Calculations on a neutral Te-on-Bi antisite (site 3 of 4) in Bi4Sb2Te5Se in P3m1 (36-atom cell, from the pure elements) with PBE+D3(BJ) yield a ΔE_f of 1.31 eV.
With PET-OMat-S (machine-learned potential), we obtain for a trigonal tin carbide SnC(11-20) slab in P3m1 (t_film = 7.1 Å) a surface energy σ of 0.86 J/m2.
Calculations on C substituting for B (site 2 of 4) in WCrB8 in C2/m (4.17% C) with DFT-PBE yield a density of states within about 0.4 eV of the Fermi energy of 0.139 states/eV per atom.
Calculations on a freestanding sheet of Bi2Sb2S3Te3 with DFT-HSE06 yield an ionization potential (IP) of 5.86 eV.